Simulation summary

Ca2Sc4Sb3O2 in #139; r2SCAN; ⟨q_Bader⟩(Ca) 1.41 e; ⟨q_Bader⟩(Sc) 1.53 e; ⟨q_Bader⟩(Sb) -1.98 e; ⟨q_Bader⟩(O) -1.50 e
LaFeIn5 in P4/mmm; r2SCAN; ⟨q_Bader⟩(La) 1.24 e; ⟨q_Bader⟩(Fe) -0.08 e; ⟨q_Bader⟩(In) -0.23 e
CaAc2ZrO6 in P21/c; r2SCAN; ⟨q_Bader⟩(Ca) 1.56 e; ⟨q_Bader⟩(Ac) 2.25 e; ⟨q_Bader⟩(Zr) 2.61 e; ⟨q_Bader⟩(O) -1.45 e
MoMn2Pt9 in P4/mmm; r2SCAN; ⟨q_Bader⟩(Mo) 1.29 e; ⟨q_Bader⟩(Mn) 1.11 e; ⟨q_Bader⟩(Pt) -0.39 e
Fr2SrNb2O7 in #12; r2SCAN; ⟨q_Bader⟩(Fr) 0.86 e; ⟨q_Bader⟩(Sr) 1.65 e; ⟨q_Bader⟩(Nb) 2.84 e; ⟨q_Bader⟩(O) -1.29 e
Na2NiGaO4 in #10; r²SCAN+U; ⟨q_Bader⟩(Na) 0.86 e; ⟨q_Bader⟩(Ni) 1.42 e; ⟨q_Bader⟩(Ga) 1.95 e; ⟨q_Bader⟩(O) -1.27 e
Zr2Ni3Si in P63/mmc; r2SCAN; ⟨q_Bader⟩(Zr) 1.45 e; ⟨q_Bader⟩(Ni) -0.77 e; ⟨q_Bader⟩(Si) -0.58 e
Mg3NbCo8 in P3m1; r2SCAN; ⟨q_Bader⟩(Mg) 1.58 e; ⟨q_Bader⟩(Nb) 0.88 e; ⟨q_Bader⟩(Co) -0.70 e
Rb3CeSc2S6 in C2/m; r²SCAN+rVV10; ⟨q_Bader⟩(Rb) 0.79 e; ⟨q_Bader⟩(Ce) 1.87 e; ⟨q_Bader⟩(Sc) 1.90 e; ⟨q_Bader⟩(S) -1.34 e
Rb3NpS4 in #13; r²SCAN+rVV10; ⟨q_Bader⟩(Rb) 0.80 e; ⟨q_Bader⟩(Np) 2.03 e; ⟨q_Bader⟩(S) -1.11 e
thallium nickelate (TlNiO3) in #62; r²SCAN+U; ⟨q_Bader⟩(Tl) 1.65 e; ⟨q_Bader⟩(Ni) 1.46 e; ⟨q_Bader⟩(O) -1.04 e
Pu2SiO5 in C2/c; r²SCAN+U; ⟨q_Bader⟩(Pu) 2.17 e; ⟨q_Bader⟩(Si) 3.31 e; ⟨q_Bader⟩(O) -1.53 e
Ca4YS5 in #139; r2SCAN; ⟨q_Bader⟩(Ca) 1.49 e; ⟨q_Bader⟩(Y) 1.83 e; ⟨q_Bader⟩(S) -1.56 e
Sc2Ti3Zn2 in #160; r2SCAN; ⟨q_Bader⟩(Sc) 1.37 e; ⟨q_Bader⟩(Ti) 0.08 e; ⟨q_Bader⟩(Zn) -1.50 e
CaMnI4 in #12; r²SCAN+U+rVV10; ⟨q_Bader⟩(Ca) 1.51 e; ⟨q_Bader⟩(Mn) 1.23 e; ⟨q_Bader⟩(I) -0.68 e
Ti3RhN in Cmcm; r2SCAN; ⟨q_Bader⟩(Ti) 1.34 e; ⟨q_Bader⟩(Rh) -2.11 e; ⟨q_Bader⟩(N) -1.90 e
Ca3SbP in #63; r²SCAN+rVV10; ⟨q_Bader⟩(Ca) 1.41 e; ⟨q_Bader⟩(Sb) -2.11 e; ⟨q_Bader⟩(P) -2.12 e
Heusler Ru2MnSn; r2SCAN; ⟨q_Bader⟩(Ru) -0.68 e; ⟨q_Bader⟩(Mn) 0.79 e; ⟨q_Bader⟩(Sn) 0.57 e
PbFCl-type EuBrF in P4/nmm; r2SCAN; ⟨q_Bader⟩(Eu) 1.63 e; ⟨q_Bader⟩(Br) -0.78 e; ⟨q_Bader⟩(F) -0.85 e
Nb2Ru4Zn3 in #164; r2SCAN; ⟨q_Bader⟩(Nb) 1.26 e; ⟨q_Bader⟩(Ru) -0.76 e; ⟨q_Bader⟩(Zn) 0.17 e
NaSrInBr6 in #163; r²SCAN+rVV10; ⟨q_Bader⟩(Na) 0.89 e; ⟨q_Bader⟩(Sr) 1.60 e; ⟨q_Bader⟩(In) 1.55 e; ⟨q_Bader⟩(Br) -0.67 e
VCrMnRu in F-43m; r2SCAN; ⟨q_Bader⟩(V) 0.87 e; ⟨q_Bader⟩(Cr) 0.24 e; ⟨q_Bader⟩(Mn) 0.33 e; ⟨q_Bader⟩(Ru) -1.43 e
Cs2NpO2S2 in C2/m; r²SCAN+rVV10; ⟨q_Bader⟩(Cs) 0.84 e; ⟨q_Bader⟩(Np) 2.48 e; ⟨q_Bader⟩(O) -0.99 e; ⟨q_Bader⟩(S) -1.09 e
CeTe2Br2 in C2/m; r²SCAN+rVV10; ⟨q_Bader⟩(Ce) 1.85 e; ⟨q_Bader⟩(Te) -0.29 e; ⟨q_Bader⟩(Br) -0.64 e